First-principles data

According to BLYP+D3, Rb2Li2OBr2 in I4/mmm has an elastic modulus C11 of 22.74 GPa, an elastic modulus C12 of 28.87 GPa, an elastic modulus C13 of 1.36 GPa, an elastic modulus C33 of 26.73 GPa and an elastic modulus C44 of 2.81 GPa.

At the HISS level, HfNi4 in I4/m shows an electronic density of states near the Fermi level (within about 0.2 eV) of 0.601 states/eV per atom.

According to r²SCAN+rVV10, BaGaInS4 in P4/nbm has a calculated electronic band gap of 2.82 eV.

According to PET-OMAD-S+D3(BJ) (machine-learned potential), InGaAlAs3 in C2221 has a lowest zone-center optical phonon frequency (negative if imaginary) of 45.89 cm⁻¹, an average lattice thermal conductivity at 300 K of 11.45 W/m·K and an orientation-averaged phonon thermal conductivity at 300 K for isotopically pure material of 11.48 W/m·K.

At the DFT (r2SCAN) level, GaAl2P3 in I-4m2 shows a cell volume per atom of 20.4 A^3/atom.

According to MACE-MPA-0 (machine-learned potential), YCd2SbO6 in R3 has an elastic modulus C44 of 62.08 GPa, a Voigt-Reuss-Hill Poisson ratio ν_VRH of 0.315, a longitudinal wave speed c_L in a polycrystal of 5.806 km/s, a speed of sound (shear waves, polycrystal) of 3.019 km/s and a Debye temperature from elastic constants of 421.0 K.

According to DFT (PBEsol), ZnAgVO4 in I-4 (remark: doubtful) has a m_h* (harmonic average over directions) of 1.841 m0.

At the DFT (r2SCAN) level, TaW2Mo in Immm (at 8 GPa) (remark: without LO-TO splitting) shows a maximum zone-center phonon frequency (no LO-TO splitting) of 266 cm⁻¹.